missing Si atom close to the SiO2/Si(111) heterointerface, 4.7 Å into the Si from interface 2, at a site bonded to 4 Si by HSE (remark: one site in one model; this method missed its lab check) → Hubbard U of the defect level, U_eff, with q = 0 as the middle charge state 0.95 eV, Hubbard U of the defect level, U_eff, with q = -1 as the middle charge state 0.48 eV
one-layer AlInSSe2 sheet isostructural with α-In2Se3, atomic layers Se-Al-S-In-Se counted from the bottom, relaxed from a polar start, fourfold metal below and sixfold above by r2SCAN+rVV10 (remark: not checked against measurements) → vertical centre-to-centre distance between the highest and lowest atoms 6.24 Å, vertical position of the middle anion relative to the mean of the two metal heights (positive up) 0.261 Å, out-of-plane polarization P_2D (positive upward) -14.38 pC/m, V(top vacuum) − V(bottom vacuum) -1.624 V
amorphous oxide with a metal composition of In:Ga:Zn = 1:1:2, O atom (bonded to 2 Ga and 1 Zn; 3.38 Å from the defect) at interstitial H (charge -1; as H on metal; nearest metals Zn at 1.7 Å, Ga at 1.7 Å, Zn at 2.6 Å, Ga at 3.2 Å and In at 3.3 Å) by LAK on r2SCAN geometries (remark: such values missed their lab check; a learned potential made the glass; usually not the lowest form at this charge; includes a lasting rearrangement of the glass) → nuclear quadrupole coupling constant C_Q of ¹⁷O 3.62 MHz
diamond cubic Si (space group Fd-3m), In on Si's site next to interstitial Cr, net spin 4 μB at charge +1 and 5 μB at charge 0 by r²SCAN (remark: such energies were too low in their lab check) → vertical emission energy for recombination of a conduction band electron with the defect in charge state +1 0.51 eV, vertical optical ionization energy, electron to the conduction band, initial charge state 0 0.65 eV, vertical emission energy for radiative capture of a hole by the defect in charge state 0 0.13 eV, vertical photoionization energy for hole emission from charge state +1 0.26 eV
amorphous indium gallium oxide with an atomic In:Ga ratio of 3:1, In atom (bonded to 5 O; 3.52 Å from the defect) at interstitial H (charge -1; as H on metal; nearest metals In at 1.8 Å, In at 2.1 Å, In at 2.3 Å, In at 2.8 Å and In at 3.5 Å) by LAK on r2SCAN geometries (remark: such values missed their lab check, which had only other elements; a learned potential made the glass; usually not the lowest form at this charge) → ¹¹⁵In C_Q 236 MHz
CH2 adsorbate on Rh(111) predosed with 1.3 hfac per square nanometre, 1.57 nm² cell, hfac: hexafluoroacetylacetonate by rev-vdW-DF2 (remark: this method missed its lab check on clean surfaces; the clean surface's cell may differ in width) → ΔΔE_ads vs. clean surface (positive = weaker binding) -0.01 eV
amorphous indium gallium oxide with an atomic In:Ga ratio of 1:5, O atom (of a hydroxyl; neighbours Ga at 2.19 Å (which has 6 O), In at 2.25 Å (5 O), In at 2.31 Å (6 O); H at 0.971 Å; 0.97 Å from the defect) at interstitial H (charge +1; as a hydroxyl; nearest metals Ga at 2.5 Å, In at 2.6 Å, Ga at 2.6 Å, In at 2.6 Å and Ga at 2.7 Å) by r2SCAN ΔSCF (remark: a learned potential made the glass; without the cell's charged background, about 0.2 eV higher per unit of positive charge) → O 1s BE shift vs. mean O BE of the defect-free film 1.45 eV
α-Al2O3 (space group #167), tantalum on the aluminum site, net spin 3 μB at charge -1 and 2 μB at charge -2 by HISS (remark: this method missed its lab check) → (2-/-) defect level above the top of the valence band 8.65 eV, (2-/-) defect level below the bottom of the conduction band 0.80 eV
reaction SiH4* → SiH3* + H* on Si-terminated PtSi(011) (axes b < a < c) precovered with 3.8 CH3 per nm², 1.58 nm² cell by rev-vdW-DF2 (remark: this method missed its lab check on clean surfaces' barriers; it binds differently on the clean surface) → change in transition-state energy from the clean surface, with both energies relative to the gas 0.14 eV
gaseous Sn(OH)4, name: tetrahydroxotin by binary-encounter-Bethe (BEB) theory on G0W0 levels//ωB97X-D3(BJ) (remark: not checked against measurements) → total electron-impact ionization cross section at 15 eV 0.932 Å², total electron-impact ionization cross section at 20 eV 3.14 Å², total electron-impact ionization cross section at 30 eV 6.63 Å², total electron-impact ionization cross section at 50 eV 9.98 Å², total electron-impact ionization cross section at 70 eV 11.0 Å², total electron-impact ionization cross section at 100 eV 11.2 Å²
ordered Hf0.5Zr0.5O2 (space group #7), tungsten on the hafnium site paired with a vacant zirconium site, polar orthorhombic phase, Hf and Zr in alternate (001) planes, charge -3, spin 1/2, about C1 symmetry, nucleus: W with 7 O at 1.77 to 2.50 Å, part of the defect and with the most spin by HSE (remark: transition-metal guests' couplings missed their lab check; the orbital term is left out, and may be large; the isotropic part lacks core polarization; in a test radical the isotropic part was over 25% off the all-electron value) → dipolar hyperfine constant T(¹⁸³W) (A∥ = A_iso + 2T) -33.3 MHz
dissociation of adsorbed HF into adsorbed F and H on Si-terminated Mo3Si(110) precovered with 17.7 F per nm², 1.35 nm² cell by RPBE//rev-vdW-DF2 (remark: the barrier may be too high, as the path starts above the reactants' lowest state; the surface itself rearranges; the layer rearranges into a higher form than its reference, and a lower one may exist) → apparent activation barrier, referenced to the gas-phase reactant 2.42 eV, change in transition-state energy from the clean surface, with both energies relative to the gas 1.94 eV
tetragonal ordered AlSb0.5As0.5 (space group #115), gallium on the aluminum site, an ordered alloy by r2SCAN+rVV10 → net atomic charge of Ga from Bader analysis, defect charge state 0 0.59 e
F in place of one Ru atom 0.3 Å below the Ru(10-11) surface, F relaxes off the site by rev-vdW-DF2 → vertical position of F above the clean surface's outermost atoms 1.50 Å, F displacement from the ideal lattice site 2.34 Å, distance between F and the closest Ru atom 2.10 Å, AIM atomic charge q_F -0.62 e, maximum displacement of the host atoms 0.07 Å
tetragonal BaTiO3 (space group P4mm), Pd on Ti's site by HSE (remark: the perfect host is probably unstable at 0 K; less sure for a partly filled d or f shell; a lower state may be missing; the host's gap is unsure) → (3-/2-) defect level above the top of the valence band 2.86 eV, (3-/2-) defect level below the bottom of the conduction band 0.48 eV
amorphous oxide with a metal composition of In:Ga:Zn = 1:3:6, Zn atom (bonded to 4 O; 2.71 Å from the defect) at an O vacancy (charge +2; the missing O was bonded to 1 Ga and 2 Zn; nearest metals Zn at 1.8 Å, Ga at 2.4 Å, Zn at 2.5 Å, Zn at 2.7 Å and Ga at 2.8 Å) by LAK on r2SCAN geometries (remark: such values missed their lab check; a learned potential made the glass; includes a lasting rearrangement of the glass) → nuclear quadrupole coupling constant C_Q of ⁶⁷Zn 38.8 MHz
monoclinic ZrO2(-111) hydroxylated to 4.5 bridged OH groups/nm², surface Zr atom (bonded to 6 O; 1.3 Å below the adsorbate-free surface's top heavy atom) beside the adsorbed product of the step O-H* + GaMe3 → O-GaMe2* + CH4, coverage 0.75 per nm² by r2SCAN on r2SCAN+rVV10 geometries (remark: the product may have lower forms) → ground-state Bader charge of Zr 2.64 e, Bader atomic charge q(Zr) in the core-hole final state, hole charge counted 2.68 e
GaEt3 adsorbed on W(110), with half a layer of O in threefold hollows (2×1), coverage 0.88 per nm², intact by rev-vdW-DF2 (remark: not checked against measurements) → adsorption energy E_ads (negative = exothermic) -0.94 eV
P-4m2 phase of GaAlAs2 with sulfur substituted for 3.12% of its arsenic atoms (6.8×10²⁰ dopants per cm³), ordered alloy, periodic array of neutral dopants, at the undoped r2SCAN lattice, no spin-orbit coupling by TASK on r2SCAN geometries (remark: not checked against measurements) → EF − EC (rigid-band approximation, undoped host at the same electron concentration) 0.464 eV, rigid-band density of states at the Fermi level of the undoped host at the same electron concentration 4.3e+21 per eV per cm³
single interstitial Ag atom in a-HfO2, charge +1, Fermi level at mid-gap, mean over cells' lowest sites by HSE06 on r2SCAN geometries (remark: not checked against measurements; a learned potential made the glass; the glass settled further in some cells) → dissolution energy with respect to a free Ag atom -1.13 eV
B occupying an interstitial site under the N-terminated (10-11) surface of epsilon-TaN, 1.2 B atoms/nm², most stable site 2.15 to 4.3 Å deep by r2SCAN+rVV10 on rescaled rev-vdW-DF2 geometries (remark: the same calculation in rev-vdW-DF2 missed its lab check on pure metals) → boron absorption energy (gas reference: BH3 minus 3/2 H2, negative for exothermic uptake) 3.25 eV, energy relative to adsorbed B 3.62 eV
polar orthorhombic ZrO2 (space group Pca2_1) with 6.25% of the cations replaced by Y and 3.12% by W, stress-free, one quasi-random Zr29Y2WO64 cell, uniform polarization reversal with the polar and spacer layers swapping roles by r²SCAN (remark: not checked against measurements) → switching barrier Eb 30.4 meV per formula unit, energy offset of the reversed-polarization state from the starting state, without dopant migration 0.7 meV per formula unit, spontaneous polarisation along c, taken as half the switched charge 50.5 μC cm⁻²
pristine wurtzite ZnO(10-10), reaction GaMe3 → GaMe2* + Me* (dissociative adsorption), 1.34 nm² cell by transition-state theory on r2SCAN+rVV10 (remark: this method missed its lab check on barriers; a lower path may exist) → base-10 logarithm of the rate constant (s⁻¹) at 100 °C, with the adsorbed state as the initial state 6.0, base-10 logarithm of the rate constant (s⁻¹) at 200 °C, with the adsorbed state as the initial state 7.4, base-10 logarithm of the rate constant (s⁻¹) at 300 °C, with the adsorbed state as the initial state 8.3, base-10 logarithm of the rate constant (s⁻¹) at 400 °C, with the adsorbed state as the initial state 8.9
4H-SiC (space group P63mc), Mg on Si's site, 4H polytype, charge -1, nearly C3v symmetry by PBEsol at r2SCAN's lattice → mean bond length d_Mg–C from the defect Mg to its 3 nearest C atoms (96-atom host supercell, 1×1×1 k-mesh) 2.081 Å
OH on Sb's site in free-standing monolayer antimonene (buckled honeycomb) by dielectric-dependent range-separated hybrid r2SCAN → equilibrium charge state at midgap 0.00 e, stable charge state, max. 1 e, most negative stable charge state -1 e
bare Re(0001), ordered monolayer of the thiol C6H6S (R-SH → RS* + ½ H2, R = phenyl) by BEEF-vdW on rev-vdW-DF2 geometries (remark: not checked against measurements; a small difference, which magnifies errors; at one density or more, a ring has leant over, and binds through its carbons) → differential reaction energy per molecule from 3.81 to 4.36 molecules/nm² (negative = favorable) -1.8 eV
interstitial H near the interfaces of the ZrO2/SiO2 stack on Si(001), 1.4 Å into the amorphous ZrO2 from interface 3, the second interface of SiO2 with ZrO2, bonded to 1 O at charge +1, bonded to 2 Zr at charge -1 by r²SCAN (remark: one site in one model; shallow levels aren't counted) → most stable defect charge state with the Fermi energy at the top of the silicon valence band 1 e, equilibrium defect charge for the Fermi level at EC of Si -1 e
orthorhombic Mo2C (space group #60), ζ-Fe2N-type structure, axes a < c < b, in shear on (010) along [100], other stresses relaxed by r²SCAN → E_strain at shear strain γ = 1.4% 1.4 meV per atom, E_strain at shear strain γ = 3.5% 8.9 meV per atom, E_strain at shear strain γ = 7% 35.1 meV per atom, E_strain at shear strain γ = 10.5% 76.6 meV per atom, E_strain at shear strain γ = 14% 129.9 meV per atom
Sn diffusion along the coincidence interface of Rh(111) with Si-terminated 3C-SiC(111), matched at 4:3 surface cells, rotated by 30°, SiC strained by 0.7% and 0.7% by GGA-PBEsol (remark: the same calculation in r2SCAN missed its lab check; an idealized interface) → energy change on segregation from the lowest-energy site in bulk Rh (negative if energetically favourable) -0.11 eV
monoclinic Al7BN8 (space group #8), calcium on the aluminum site, an ordered alloy, on the 4b site with 4 N neighbours at a mean 1.90 Å by r2SCAN with HSE06 band edges + a polaron self-interaction correction (remark: a lower state may be missing; this method missed its lab check on levels) → no-phonon line energy for electron trapping by the defect in charge state 0 3.60 eV, structural relaxation energy after a defect of charge 0 captures an electron 0.79 eV, mean phonon energy ħω for electron capture at q = 0 85 meV, lower-bound Huang-Rhys factor for capture of an electron by the defect with charge 0 9.4, classical electron capture barrier ΔEb (initial charge 0) 2.50 eV, luminescence band width at 300 K for capture of an electron by the defect with charge 0 0.63 eV
Cu3Al (space group Pmmn), free-standing 1.34 nm thick (001) film, with the a axis shorter than b, 12 atomic layers, both faces Al/Cu-terminated and cut 0.77 Å above the next Cu layer, 300 K, current along [010] by RPBE on rescaled r2SCAN geometries (remark: not checked against measurements) → ballistic electrical conductance per unit transverse length 13.0 G₀/nm, Sharvin conductance per unit area 0.731 ×10¹⁵ S/m², specific ballistic conductance (G/A) divided by its bulk value 0.767, σ/σ_bulk (same constant τ) 0.687
a free-standing (001) film of 6 cation layers cut from monoclinic (P21/c) HfO2, 2×1 cell, bare, doped with 1 La for Hf and 1 F for O per 53 Å² cell, dopants in the second cation layer by r2SCAN+rVV10 (remark: not checked against measurements; includes a lasting rearrangement of the host) → layer-resolved mean bond-vector change on doping, cation layer 1 from the dopant side 0.55 Å, layer-resolved mean bond-vector change on doping, cation layer 2 from the dopant side 0.32 Å, layer-resolved mean bond-vector change on doping, cation layer 3 from the dopant side 0.12 Å, layer-resolved mean bond-vector change on doping, cation layer 4 from the dopant side 0.05 Å, layer-resolved mean bond-vector change on doping, cation layer 5 from the dopant side 0.02 Å, layer-resolved mean bond-vector change on doping, cation layer 6 from the dopant side 0.01 Å